monoclinic Ga$_4$Al$_3$As$_7$ (space group Cm), -1.2% (100) biaxial strain by PBE+D3 -> computed E$_g$^dir 1.452 eV
monoclinic SnSi$_2$O$_6$ (space group C2), external pressure of 6 GPa by WC -> computed band gap 3.0 eV
ScAlN2 (space group P4/mmm), +0.8% biaxial strain in the (100) plane by r²SCAN+D3(BJ) -> atomic volume 10 Å³/atom
orthorhombic Ti$_2$CSi (space group Pmm2) by PBE (remark: doubtful: it includes the strain energy of another functional's geometry) -> formation energy -0.3 eV/atom
3C-SiC (space group F-43m), -3% (001) biaxial strain by GW (G0W0 from PBE) -> computed E$_g$^dir 5.595 eV [experiment: unstrained SiC (cubic, F-43m): smallest direct gap 6.0 eV (300 K)]
orthorhombic CoPtPdMn (space group Pmmm), [010] axis strained uniaxially by -0.8% by PBE -> atomic volume 14 Å³/atom
Nb2SnS (space group Imm2) by revTPSS -> electronic density of states near the Fermi level (within about 0.2 eV) 0.409 states/eV per atom, average Fermi velocity 3.503 10⁵ m/s
CsRbF2 (space group P4/mmm) by PBE+D3 -> lowest zone-centre optic mode frequency (negative when imaginary) 45.81 cm-1
tetragonal ordered SrHf$_{0.5}$Zr$_{0.5}$O$_3$ (space group P4/mmm) by vdW-DF-cx -> computed E$_g$^dir 3.655 eV
cubic Ba$_2$AlTaO$_6$ (space group Fm-3m), initial symmetry R-3 by RPBE -> bulk modulus B 149 GPa
rhombohedral TaTiSi$_2$ (space group R-3m) by PBEsol -> volumetric mass density 7.282 g/cc, average nearest-neighbor distance ⟨d$_{NN}$⟩ 2.522 angstrom, a 3.562 angstrom, c lattice constant 17.75 angstrom, ⟨d$_{NN}$⟩ (Ti site, 6-fold coordination) 2.512 angstrom
rock-salt TiN (space group Fm-3m) by PW91+SOC -> N(E$_F$) 0.433 states/eV per atom, average Fermi velocity 6.999 10⁵ m/s
monoclinic ordered BaSc$_2$Zr$_{0.5}$Ti$_{0.5}$O$_6$ (space group Pm) by HSE03 -> computed E$_g$^dir 3.893 eV
orthorhombic ordered Sc$_{0.6}$In$_{0.2}$Al$_{0.2}$N (space group Imm2), -1.5% (001) biaxial strain by LDA -> computed E$_g$^dir 0.904 eV
ScSbSeTe2 (space group R3m), -1% biaxial strain in the (0001) plane by PBE+D3(BJ) -> atomic volume 27 Å³/atom
MoS2, sheet by PBE -> average in-plane Young's modulus of the sheet 124.5 N/m
double perovskite Cs$_2$AgInF$_6$ by LDA -> atomic volume 17 Å³/atom
rhombohedral CoNi$_2$Cu (space group R3m), uniaxial [11-20] strain of +2.4%, laterally clamped by PBE -> electronic density of states near the Fermi level (within about 0.2 eV) 1.132 states/eV per atom, average Fermi velocity 2.747 10⁵ m/s, spin polarization ratio near the Fermi energy -67.54 %, maximum local spin moment 1.690 Bohr magnetons, elastic strain energy 6.208 meV per atom, uniaxial stress (tension positive) 7.014 GPa
tetragonal YBiAl$_2$O$_6$ (space group I-42m) by r²SCAN -> electron effective mass m* 0.32 m₀
TiNbAlC (space group P-6m2), P-6m2 order with 33% unlike pairs by PET-MAD-S 1.6 (machine-learned potential) -> atomic volume 14 Å³/atom
GeSi5C6 (space group P3m1), on the lattice of SnSi5C6 by PBE -> harmonic mean of the directional hole effective masses 0.570 m₀
Co₈W₂NbTi (space group P3m1), biaxially strained by +2.25% in the (11-20) plane, cell otherwise fixed by PBEsol -> computed band gap 0.0 eV
monoclinic ordered In$_{0.5}$GaAl$_{0.5}$O$_3$ (space group Cm) by SevenNet-l3i5 (machine-learned potential) -> polycrystalline shear modulus in the Voigt-Reuss-Hill approximation 43.17 GPa, polycrystalline Young's modulus (Hill) 117.4 GPa, Poisson's ratio (Hill) 0.359, polycrystalline longitudinal sound velocity 6.027 km s⁻¹, transverse elastic wave velocity in the polycrystal 2.824 km s⁻¹, elastic Debye temperature θ$_D$ 418.4 K
InGaP2 (space group R-3m) by PBE -> electronic density of states near the Fermi level (within about 0.2 eV) 0.559 states/eV per atom, average Fermi velocity 6.680 10⁵ m/s